DFT results

Crystal & Case & Theory & Remark & Result \\
\hline
Zn_Al defect near the interface between amorphous Al$_2$O$_3$ and the amorphous InGaZn$_4$O$_7$ beneath it & z = 0.9 Å into a-Al$_2$O$_3$ (z = 0 at interface 1), bonding neighbors: 4 O & HSE06 & one site in one model; this method missed its lab check & Fermi contact coupling of 17O at the atom carrying the most spin, charge state 0 -57.4 MHz \\
V_In + H near the interface of a-Al$_2$O$_3$ on a-In$_3$GaZn$_2$O$_8$ & depth in a-In$_3$GaZn$_2$O$_8$ = 2.3 Å, relative to interface 1 & HSE06 & one site in one model; the passivant doesn't stay bonded at the defect; its depth differs with its charge; this method missed its lab check & Fermi contact coupling of 17O at the atom carrying the most spin, charge state +3 -59.4 MHz \\
interstitial O near the interface of amorphous Al2O3 on amorphous InGa3Zn2O8 & 0.9 Å into the amorphous InGa3Zn2O8 from interface 2, bonded to 1 Al + 1 In + 1 O at charge +2, bonded to 1 Ga + 1 In + 1 Zn at charge -2 & HSE06 & one site in one model; this method missed its lab check & Fermi contact coupling of 17O at the atom carrying the most spin, charge state +1 -60.4 MHz \\
Zn_Hf defect near the interface between amorphous HfO$_2$ and the amorphous InGaZn$_4$O$_7$ beneath it & z = 1.0 Å into a-HfO$_2$ (z = 0 at interface 1), bonding neighbors: 5 O & HSE06 & one site in one model; this method missed its lab check & Fermi contact coupling of 17O at the atom carrying the most spin, charge state +1 -39.9 MHz \\
V_O + S near the interface of a-Al$_2$O$_3$ on a-InGaZnO$_4$ & depth in a-InGaZnO$_4$ = 6.4 Å, relative to interface 1 & HSE06 & one site in one model; its depth differs with its charge; this method missed its lab check & Fermi contact coupling of 17O at the atom carrying the most spin, charge state +1 -160.5 MHz \\
interstitial O near the interface of amorphous Al2O3 on bixbyite In2O3(001) & 1.9 Å into the amorphous Al2O3 from interface 2, bonded to 2 Al + 1 In at charge +2, bonded to 4 Al at charge -2 & HSE06 & one site in one model; the defect moves or rebonds away from this site; its depth differs with its charge; this method missed its lab check & Fermi contact coupling of 17O at the atom carrying the most spin, charge state +1 -46.9 MHz \\
Al replacing Ga, with added F, close to the interface of the a-SiO$_2$/a-InGaZnO$_4$ heterostructure, model no. 2 & depth in a-InGaZnO$_4$ = 6.4 Å, relative to interface 1 & HSE06 & one site in one model; the passivant doesn't stay bonded at the defect; this method missed its lab check & Fermi contact coupling of 17O at the atom carrying the most spin, charge state 0 -44.0 MHz \\
a Ga vacancy with added 2 H near the interface of amorphous HfO2 on amorphous InGa3Zn2O8 & 3.0 Å into the amorphous InGa3Zn2O8 from interface 1 & HSE06 & one site in one model; this method missed its lab check & Fermi contact coupling of 17O at the atom carrying the most spin, charge state 0 -47.2 MHz \\
O interstitial near the amorphous HfO$_2$/amorphous In$_3$GaZn$_2$O$_8$ interface & 5.8 Å into the amorphous In3GaZn2O8 from interface 2, bonded to 1 O at charge +2, bonded to 1 Ga + 2 In + 1 Zn at charge -2 & HSE06 & one site in one model; the defect moves or rebonds away from this site; this method missed its lab check & Fermi contact coupling of 17O at the atom carrying the most spin, charge state +1 -52.3 MHz \\